crystal, system, theory, remark, result
asymmetric 61.9° grain boundary (1 -5 5)/(-7 -1 1) (Σ17) in A15 Mo3Si, -, r2SCAN + Landauer transport, this method missed its lab check on pure metals' clean boundaries; may not be converged, specific resistance 1.75 fΩ m²; mean electron reflection probability (incident from the (1 -5 5) grain) 57.0 %; mean electron reflection probability (incident from the (-7 -1 1) grain) 58.7 %; Landauer conductance per area 0.3309 ×10¹⁵ S/m²
TaN (22-45) twin boundary (WC type), -, r2SCAN + Landauer transport, "this method missed its lab check on pure metals' clean boundaries; a lower structure may exist; sensitive to the cell, as the crystal has few channels", specific resistance 71.5 fΩ m²; mean electron reflection probability 67.0 %; Landauer conductance per area 0.009378 ×10¹⁵ S/m²
the Pd3Si-terminated Fe2P-type Pd2Si(0001) / 7.4 F atoms per nm² / Pd3Si2-terminated Fe2P-type Pd2Si(0001) junction, "listed from the bottom up, close-packed rows parallel, the two leads twinned", LAK + Landauer transport, the same calculation in r2SCAN missed its lab check on sharp joins of pure metals; an idealized interface; may not be converged; a lower structure may exist, specific resistance 3.05 fΩ m²; mean electron reflection probability 59.4 %; Landauer conductance per area 0.1947 ×10¹⁵ S/m²